Calculated properties

We ran r2SCAN on a Zn atom (bonded to 4 O; 3.27 Å from the defect) at an O vacancy holding one H (charge +1; as H on metal; the missing O was bonded to 2 In and 1 Ga; nearest metals Ga at 1.9 Å, In at 2.4 Å, In at 2.9 Å, Zn at 3.3 Å and Zn at 4.0 Å) in low-density a-InGaZnO4 model with ρ = 4.75 g·cm⁻³ (remark: not checked against measurements; a learned potential made the glass; without the cell's charged background, about 0.2 eV higher per unit of positive charge; with the core hole its sign may differ) and found that its initial-state Zn 1s binding-energy shift (relative to its element's mean in the defect-free film) is 0.64 eV and its initial-state Zn 1s binding-energy shift (relative to the same atom without the defect) is 0.14 eV.